First-principles data

formula  symmetry  system  method  remark  result
monoclinic ZrO2  P21/c  C_{O}-C_{O}, charge -2, on the O site with 4 Zr at 2.15 to 2.27 Å and the O site with 3 Zr at 2.05 to 2.16 Å, atom: Zr with 5 O at 2.04 to 2.51 Å and 2 C at 2.13 to 2.19 Å, 2.1 Å from the defect  PBEsol ΔSCF on r2SCAN geometries  such values missed their lab check, which had only other elements; less sure, as charge may have moved towards the hole  ΔBE(Zr 3d) vs. defect-free bulk -2.00 eV
HfZrO4  Pc  interstitial H, polar orthorhombic phase, Hf and Zr in alternate (001) planes, charge +1, atom: Zr with 7 O at 2.02 to 2.32 Å, 4.3 Å from the defect  r2SCAN ΔSCF  such values missed their lab check, which had only other elements  ΔBE(Zr 3d) vs. defect-free bulk 0.18 eV; initial-state Zr 3d binding-energy shift with respect to the pristine crystal 0.18 eV; final-state contribution to the Zr 3d core-level shift relative to the perfect crystal 0.00 eV